[r²SCAN] Ca2GaAl3 (space group R-3m): zz component of the Ca electric-field-gradient tensor in its principal axis system = -0.42 ×10²¹ V/m², η of the EFG at Ca = 0.00, Ca quadrupolar coupling magnitude = 0.413 MHz, maximum calcium nuclear quadrupole resonance (NQR) frequency = 0.088 MHz, zz component of the Ga electric-field-gradient tensor in its principal axis system = 2.65 ×10²¹ V/m², η of the EFG at Ga = 0.00
[r²SCAN] TaNbSi2Sb2 (space group P4mm, No. 99) (remark: metallic, and in good metals electrons carry most of the heat): Pugh's ratio B/G = 1.37, longitudinal sound velocity = 5.73 km s⁻¹, sound velocity vT (shear mode) = 3.48 km s⁻¹, average sound velocity = 3.85 km s⁻¹, Debye temperature θD = 435 K, minimum phonon thermal conductivity = 1.0 W/(m K)
[r2SCAN+rVV10] KAuGeS3 (space group P21/c, No. 14): energy above the convex hull = 0.0 meV atom⁻¹, cohesive energy per atom = 3.71 eV per atom, crystallographic density Dx = 4.52 g/cc, formation energy with SOC = -0.703 eV per atom
[r²SCAN] TiGa2 (space group I41/amd, No. 141): ΔEf = -0.48 eV per atom
[r²SCAN] SrLa3Al2 (space group Pmc21, No. 26): intraband plasma frequency = 1.88 eV, Fermi-surface rms average of vF = 2.20 ×10⁵ m/s, ρ·λ = 32.0 ×10⁻¹⁶ Ω m², minimum plasma frequency = 1.61 eV, ħω_p (max) = 2.29 eV, product of bulk resistivity and mean free path (ρ0λ) along the optimal axis = 21.3 ×10⁻¹⁶ Ω m²
[r²SCAN] Cu2Ag7 (space group I4/mmm, No. 139): ε1 at 633 nm = -15, imaginary part of the dielectric function at 633 nm = 1.9
[r²SCAN] Ti3SnO8 (space group P2): n-type DOS effective mass = 2.0 m₀, effective conduction band density of states (300 K) = 7.1e+19 cm^-3, splitting between the lowest and second-lowest conduction bands = 0.31 eV, hole effective mass mh* = 3.4 m₀, density of states effective mass of holes = 3.4 m₀, effective density of states in the valence band at 300 K = 1.6e+20 cm^-3
[r²SCAN] Ti5Fe4Co (space group P4/mmm, No. 123): bare conduction-electron plasma energy Ep = 3.65 eV, energy of the lowest plasmon mode = 10.42 eV, opaque-surface solar absorptance α_sol = 45 %, visible light transmission (VLT) through a 10 nm film = 15 %, spectral width of the indefinite-permittivity range = 0.00 eV, average imaginary part of the interband relative permittivity (800–2500 nm) = 25
[r²SCAN] Ni2Pt9In (space group P4/mmm): DOS(EF) = 1.06 per eV per atom
[r²SCAN] Pd (space group I4/mmm): spectral width of the indefinite-permittivity range = 0.00 eV, average imaginary part of the interband relative permittivity (800–2500 nm) = 31
[r²SCAN] Pd5GaSb (space group P4/mmm, No. 123): Sb 5s PDOS per atom integrated over occupied states = 1.5, Sb 5s-band center vs. EF (occupied states) = -10.44 eV, Sb 5p PDOS per atom integrated over occupied states = 3.3, Sb 5p-band center vs. EF (occupied states) = -4.14 eV
[r²SCAN] Ca2AlGeP (space group P21/m, No. 11): C46 = 6.2 GPa